[HSE06@PBE] orthorhombic C1 N1 Na1 S1 (space group #57): calculated band gap = 5.38 eV
[BEEF-vdW] trigonal Nb1 Se5 Te3 Zr3 (space group #156): calculated band gap = 0.00 eV
[PET-OMAD-S (machine-learned potential)] tetragonal Al2 Au1 Ge1 Sr1 (space group #107): Voigt–Reuss–Hill shear modulus = 38.08 GPa, VRH-averaged elastic modulus E = 96.85 GPa, stiffness matrix element C11 = 108.0 GPa, stiffness matrix element C12 = 48.71 GPa, stiffness matrix element C13 = 49.99 GPa, stiffness matrix element C33 = 124.4 GPa
[LAK] monoclinic Bi2 Mg1 O4 (space group #12), at 6 GPa: electron effective mass = 0.70 m0
[MVS] Gd2BiO2 (space group I4/mmm): net spin moment = 2.79 μ_B/atom
[PBEsol] tetragonal Cr1 Pt4 Zn1 (space group #123) (remark: not the ground state): density ρ = 17.73 g/cm3, mean nearest-neighbor separation = 2.625 angstrom, unit cell dimension a = 2.725 angstrom, cell parameter along the c axis = 11.32 angstrom, avg. NN distance at the Cr site (12 neighbors) = 2.643 angstrom
[HSE06] trigonal Ni12 Si7 Zr2 (space group #147): average DOS within approximately ±0.4 eV of the Fermi level = 0.360 states/eV per atom
[LDA] wurtzite lithium bromide: harmonic average of the effective mass of holes over crystal directions = 0.966 m0